Ni2Co2Zr6NaAs7 in P-6m2; r²SCAN; heat of formation: -0.91 eV/atom
MoS2 (molybdenum(IV) sulfide) in P-62c; rev-vdW-DF2; heat of formation: -0.95 eV/atom; vs experiment: MoS2 (P63/mmc): formation enthalpy -64.96 kcal/mol
Sr2IrO5 in R3; r²SCAN; heat of formation: -2.04 eV/atom
V4HfPa4Si3O28 in R3; r²SCAN; heat of formation: -3.13 eV/atom
Hg2SiTe4 in I-4; r2SCAN+rVV10; heat of formation: -0.15 eV/atom
Y7Al16SbN24 in Pm; r2SCANh; heat of formation: -1.54 eV/atom
Pd3Te2 in Cmcm; GGA-PBEsol; heat of formation: -0.35 eV/atom
Ba24ThZr2RuO32 in P4/mmm; r²SCAN; heat of formation: -2.85 eV/atom
Tl2Si2O7 in C2/m; HSE; heat of formation: -1.85 eV/atom
Zn2Cu2Ge3I12 in P-1; r2SCAN+rVV10; heat of formation: -0.39 eV/atom
La4Ni14Br in Cmmm; r²SCAN; heat of formation: -0.32 eV/atom
Cu2Y2Ca in P4/mbm; r²SCAN; heat of formation: -0.09 eV/atom
Cd2O(O2) in P21/c; r²SCAN; heat of formation: -0.73 eV/atom
KTa3Si6N12 in P-62m; r2SCAN+rVV10; heat of formation: -1.28 eV/atom
AlOF in Pnma; r²SCAN; heat of formation: -3.52 eV/atom
Bi2Ba2O5 in P21/c; HSE; heat of formation: -1.90 eV/atom
Zr4C3N in Pm-3m; r²SCAN; heat of formation: -1.28 eV/atom
AlNiPt2 in P4/mmm; r2SCAN+rVV10; heat of formation: -0.70 eV/atom
GaW4 in Fmmm; r²SCAN; heat of formation: 0.03 eV/atom
Lu16Zr15HO55B in Pm; r²SCAN; heat of formation: -3.58 eV/atom
TiNbN2 in P63/mmc; r²SCAN; heat of formation: -1.60 eV/atom
Pb6La2HfSn2Te13 in P-1; r2SCAN+rVV10; heat of formation: -0.75 eV/atom
Ti13W4N19 in P-3m1; r²SCAN; heat of formation: -1.43 eV/atom
AlTi15O32 in Cm; r2SCAN+U; heat of formation: -3.24 eV/atom